ferroelectric o-phase (Pca21) HfO2 (001) layer between two grounded W (110) contacts, 8 cation planes thick, bcc W strained to fit the film, abrupt single-domain model, polarization counted from cubic fluorite, with 1 O added for each outermost cation at its top interface, polarized away from the top interface by r²SCAN+rVV10 (remark: not checked against measurements) => normal component of the zero-field polarization for the geometry of the film's central layers, measured from centrosymmetric cubic fluorite 56.2 μC cm⁻², electric flux density D at mid-thickness of the film 56.7 μC cm⁻², relative change in out-of-plane lattice spacing from bulk to film center at the same in-plane lattice -0.2 %, average out-of-plane polar displacement of cations relative to anions in the bulk 0.29 Å
KNbO3(001) thin-film capacitor (polar tetragonal P4mm phase) with Ru-terminated RuAl(001) electrodes at zero bias (short circuit), 16 cation planes thick, NbO2 bottom and KO top terminations, RuAl electrodes in the CsCl structure coherently strained to the film, atomically sharp monodomain model, upward polarization (toward the top interface) by r²SCAN+rVV10 (remark: not checked against measurements; the electrode is strained by up to 5.8%; carriers spilled into the film in r2SCAN+rVV10, so barriers and fields reflect a pinned band edge, not the interface) => zero-field out-of-plane polarisation of the structure at the centre of the film 26.7 μC cm⁻²
(0001)-oriented wurtzite AlN between short-circuited titanium-terminated TiN(111) electrodes, 8 cation planes thick, rock-salt TiN strained to fit the film, abrupt single-domain model, with 1/3 N removed for each outermost cation at its top interface, polarized away from the top interface by r²SCAN+rVV10 (remark: not checked against measurements) => Pz(mid-film structure) − Pz(layered hexagonal) at zero field 138.3 μC cm⁻², electric flux density D at mid-thickness of the film 141.3 μC cm⁻², relative change in out-of-plane lattice spacing from bulk to film center at the same in-plane lattice 0.2 %, average out-of-plane polar displacement of cations relative to anions in the bulk 0.59 Å